{"formula": "SiO2 on Si(001) (model 3)", "case": "Si atom (bonded to 1 P at 2.30 Å and 3 Si at 2.36 to 2.41 Å; bonded to the added P; 2.1 Å into the Si from the interface) at a Si dangling bond (backed by three Si, a centre of the Pb family) with P in place of the Si (charge 0; 0.8 Å into the Si from the interface) in a stack", "xc": "r2SCAN ΔSCF on HSE06 geometries", "remark": "atoms' shifts narrowly missed their lab check; one small model of the interface; the frozen core made Si's shifts 12% too large in test molecules", "ΔBE(Si 2p) vs. the interior mean of defect-free Si [eV]": 0.33}